Ba₂NiRhZn₆ [R-3m] by r2SCAN => Bader volume averaged over Ba sites 27.3 Å3, Bader volume averaged over Ni sites 17.8 Å3, Bader volume averaged over Rh sites 23.4 Å3, Bader volume averaged over Zn sites 19.7 Å3
Ag₂In₂SnS₆ [C2/m] by r2SCAN => Bader volume averaged over Ag sites 19.8 Å3, Bader volume averaged over In sites 15.2 Å3, Bader volume averaged over Sn sites 14.5 Å3, Bader volume averaged over S sites 25.9 Å3
ZnFeVO₄ [C2/m] by r2SCAN+U => Bader volume averaged over Zn sites 10.7 Å3, Bader volume averaged over Fe sites 7.6 Å3, Bader volume averaged over V sites 7.7 Å3, Bader volume averaged over O sites 12.2 Å3
NbV₂Ir [Ama2] by r2SCAN => Bader volume averaged over Nb sites 14.1 Å3, Bader volume averaged over V sites 10.8 Å3, Bader volume averaged over Ir sites 23.1 Å3
Ba₃In₂Al₃ [P6₃/mmc] by r2SCAN => Bader volume averaged over Ba sites 30.3 Å3, Bader volume averaged over In sites 40.7 Å3, Bader volume averaged over Al sites 25.1 Å3
Cu₃TaTe₂Se₂ [Cmm2] by r2SCAN+rVV10 => Bader volume averaged over Cu sites 15.3 Å3, Bader volume averaged over Ta sites 15.2 Å3, Bader volume averaged over Te sites 35.4 Å3, Bader volume averaged over Se sites 29.7 Å3
Ca₂PaRh₂ [C2/c] by r2SCAN => Bader volume averaged over Ca sites 15.9 Å3, Bader volume averaged over Pa sites 28.6 Å3, Bader volume averaged over Rh sites 32.6 Å3
Cu3Pd3S8 [R-3m] by r2SCAN => Bader volume averaged over Cu sites 12.5 Å3, Bader volume averaged over Pd sites 13.9 Å3, Bader volume averaged over S sites 20.3 Å3
Y₂ScZr [Amm2] by r2SCAN => Bader volume averaged over Y sites 23.1 Å3, Bader volume averaged over Sc sites 23.7 Å3, Bader volume averaged over Zr sites 44.0 Å3
La₂PdAuZn₄ [Amm2] by r2SCAN => Bader volume averaged over La sites 22.0 Å3, Bader volume averaged over Pd sites 22.5 Å3, Bader volume averaged over Au sites 25.0 Å3, Bader volume averaged over Zn sites 17.5 Å3
VZn [P2₁/m] by r2SCAN => Bader volume averaged over V sites 12.7 Å3, Bader volume averaged over Zn sites 15.0 Å3
HfZr3W8 [R3m] by r2SCAN => Bader volume averaged over Hf sites 14.5 Å3, Bader volume averaged over Zr sites 14.2 Å3, Bader volume averaged over W sites 20.5 Å3
CaYPdGa [F-43m] by r2SCAN => Bader volume averaged over Ca sites 13.4 Å3, Bader volume averaged over Y sites 16.9 Å3, Bader volume averaged over Pd sites 30.2 Å3, Bader volume averaged over Ga sites 28.9 Å3
Zr₂VNi₉ [P4/mmm] by r2SCAN => Bader volume averaged over Zr sites 11.9 Å3, Bader volume averaged over V sites 9.6 Å3, Bader volume averaged over Ni sites 12.6 Å3
Tl₃La(BO₃)₄ [R32] by r2SCAN => Bader volume averaged over Tl sites 15.5 Å3, Bader volume averaged over La sites 19.2 Å3, Bader volume averaged over B sites 1.6 Å3, Bader volume averaged over O sites 14.7 Å3
Fe₂NiPt₉ [P4/mmm] by r2SCAN => Bader volume averaged over Fe sites 9.4 Å3, Bader volume averaged over Ni sites 10.1 Å3, Bader volume averaged over Pt sites 16.2 Å3
Rb₂Ta₃Cl₉ [C2/m] by r2SCAN+rVV10 => Bader volume averaged over Rb sites 27.9 Å3, Bader volume averaged over Ta sites 13.8 Å3, Bader volume averaged over Cl sites 29.2 Å3
Mg6IrPt2 [P-3m1] by r2SCAN => Bader volume averaged over Mg sites 6.1 Å3, Bader volume averaged over Ir sites 30.4 Å3, Bader volume averaged over Pt sites 41.9 Å3
Tl₅GaCl₈ [F-43m] by r2SCAN+rVV10 => Bader volume averaged over Tl sites 33.9 Å3, Bader volume averaged over Ga sites 11.0 Å3, Bader volume averaged over Cl sites 35.1 Å3
Ge₃MoF₉ [Cc] by r2SCAN+U => Bader volume averaged over Ge sites 20.8 Å3, Bader volume averaged over Mo sites 13.2 Å3, Bader volume averaged over F sites 15.8 Å3
Lu2Te4O11 [C2/c] by r2SCAN => Bader volume averaged over Lu sites 11.5 Å3, Bader volume averaged over Te sites 17.2 Å3, Bader volume averaged over O sites 13.5 Å3
CsCaSbI₆ [P312] by r2SCAN+rVV10 => Bader volume averaged over Cs sites 41.5 Å3, Bader volume averaged over Ca sites 14.6 Å3, Bader volume averaged over Sb sites 23.2 Å3, Bader volume averaged over I sites 55.5 Å3
CeGdZn₂As₂O₂ [P4mm] by r2SCAN => Bader volume averaged over Ce sites 18.8 Å3, Bader volume averaged over Gd sites 16.2 Å3, Bader volume averaged over Zn sites 14.0 Å3, Bader volume averaged over As sites 27.9 Å3, Bader volume averaged over O sites 12.9 Å3
CaPdSn₄ [Cmmm] by r2SCAN => Bader volume averaged over Ca sites 15.1 Å3, Bader volume averaged over Pd sites 20.1 Å3, Bader volume averaged over Sn sites 29.7 Å3
YSc4O [Cmcm] by r2SCAN => Bader volume averaged over Y sites 27.6 Å3, Bader volume averaged over Sc sites 21.2 Å3, Bader volume averaged over O sites 13.5 Å3
ordered Hf₀.₅Zr₀.₅Ni₅ [Pmmm] by r2SCAN => Bader volume averaged over Hf sites 13.5 Å3, Bader volume averaged over Zr sites 13.6 Å3, Bader volume averaged over Ni sites 12.2 Å3
Sc₄GeP₂ [Cmcm] by r2SCAN => Bader volume averaged over Sc sites 12.6 Å3, Bader volume averaged over Ge sites 34.8 Å3, Bader volume averaged over P sites 28.9 Å3
MoNi₂Pt₉ [P4/mmm] by r2SCAN => Bader volume averaged over Mo sites 11.9 Å3, Bader volume averaged over Ni sites 10.2 Å3, Bader volume averaged over Pt sites 16.0 Å3
Y₂CoPt₃Ge₄ [P-4m2] by r2SCAN => Bader volume averaged over Y sites 15.5 Å3, Bader volume averaged over Co sites 14.2 Å3, Bader volume averaged over Pt sites 23.5 Å3, Bader volume averaged over Ge sites 15.9 Å3
CaNi₃As₂ [C2/m] by r2SCAN => Bader volume averaged over Ca sites 12.4 Å3, Bader volume averaged over Ni sites 12.9 Å3, Bader volume averaged over As sites 19.0 Å3
MgTi [Cmme] by r2SCAN => Bader volume averaged over Mg sites 13.2 Å3, Bader volume averaged over Ti sites 24.8 Å3
Sc₂Hf₂Zr [Cmcm] by r2SCAN => Bader volume averaged over Sc sites 18.2 Å3, Bader volume averaged over Hf sites 27.0 Å3, Bader volume averaged over Zr sites 26.5 Å3